According to r2SCAN+rVV10, rhombohedral YScSe3 in R3 has a distance to the next valence band of 0.00 eV.